Calculated properties

Pbcn Mo2C(010) on P21/c La2Si2O7(001) by r2SCAN+rVV10 with HSE06 band edges (remark: this method failed a lab check: a barrier's change between two metals on one substrate) => electron Schottky barrier 2.96 eV, hole Schottky barrier 3.99 eV
Cmcm ZrSi2(010) on Fm-3m MgO(100) by r2SCAN+rVV10 with HSE06 band edges (remark: this method failed a lab check: a barrier's change between two metals on one substrate) => electron Schottky barrier 2.34 eV, hole Schottky barrier 4.36 eV
TiAl(101) on ZrO2(100) (polar orthorhombic hafnia structure) by r2SCAN+rVV10 with HSE06 band edges => electron Schottky barrier 1.12 eV
film of ZrH2(101) on GaF3(10-11), coincidence cell 2 by r2SCAN+rVV10 with HSE06 band edges (remark: this method failed a lab check: a barrier's change between two metals on one substrate) => electron Schottky barrier 1.14 eV, hole Schottky barrier 6.62 eV
ZnS(110)/PdIn interface by r2SCAN with HSE06 band edges (remark: this method failed a lab check: a barrier's change between two contacts on one III–V crystal; this method failed a lab check: a barrier's change between two nitrides or other such compounds on Si or Ge) => electron Schottky barrier 1.50 eV, hole Schottky barrier 1.86 eV
BeTe(110)/ZrSi2 interface by r2SCAN with HSE06 band edges (remark: this method failed a lab check: a barrier's change between two contacts on one III–V crystal; this method failed a lab check: a barrier's change between two nitrides or other such compounds on Si or Ge) => electron Schottky barrier 1.87 eV, hole Schottky barrier 0.541 eV
film of K(111) on CdF2(111) by r2SCAN+rVV10 with HSE06 band edges (remark: this method failed a lab check: a barrier's change between two metals on one substrate) => electron Schottky barrier -0.0821 eV, hole Schottky barrier 5.31 eV
NbS2 contact to 1L-arsenene by r2SCAN+rVV10 with HSE06 band edges (remark: this method failed a lab check: a barrier's change between two contacts, against spectra) => electron Schottky barrier 1.88 eV, hole Schottky barrier 0.223 eV
ScSi on GaSb(110) by r2SCAN with HSE06 band edges (remark: this method failed a lab check: a barrier's change between two contacts on one III–V crystal; this method failed a lab check: a barrier's change between two nitrides or other such compounds on Si or Ge) => electron Schottky barrier 0.276 eV, hole Schottky barrier 0.262 eV
film of CoAl(110) on CaO(100) by r2SCAN+rVV10 with HSE06 band edges (remark: this method failed a lab check: a barrier's change between two metals on one substrate) => electron Schottky barrier 2.48 eV, hole Schottky barrier 2.83 eV
film of YSb(100) on PrOCl(001) by r2SCAN+rVV10 with HSE06 band edges (remark: this method failed a lab check: a barrier's change between two metals on one substrate; 4f levels left out) => electron Schottky barrier 1.41 eV, hole Schottky barrier 4.48 eV
film of α-W(110) on Ca2Al2O5(010) by r2SCAN+rVV10 with HSE06 band edges (remark: this method failed a lab check: a barrier's change between two metals on one substrate) => electron Schottky barrier 1.53 eV, hole Schottky barrier 3.76 eV